First-principles data

compound	symmetry	method	NMOS DIBL [mV/V]	μ_n along the channel [cm2/V·s]	polar optical phonon scattering rate of channel electrons [per ps]	SS (nFET) [mV per decade]
6H-GaAs	P63mc	HSE06	44	6420	3.5	67